Simulation summary

| compound | system | theory | remark | specific resistance added to the clean boundary's [fΩ m²] | specific resistance [fΩ m²] | mean electron reflection probability [%] | Landauer conductance per area [×10¹⁵ S/m²] |
|---|---|---|---|---|---|---|---|
| Cu at a (10-13)[1-210] STGB in hcp Ru | occupying Ru lattice sites, 2.25 solutes per nm² | r²SCAN + Landauer transport | this method missed its lab check on pure metals' clean boundaries; may not be converged | 0.097 | 0.416 | 42.2 | 1.016 |
| Al-doped Σ5 (310)[001] symmetric tilt grain boundary in fcc Cu | occupying Cu lattice sites, 2.47 solutes per nm² | r²SCAN + Landauer transport | this method missed its lab check on pure metals' clean boundaries; the functionals differ widely on the added resistance; may not be converged | -0.001 | 0.151 | 14.8 | 0.9758 |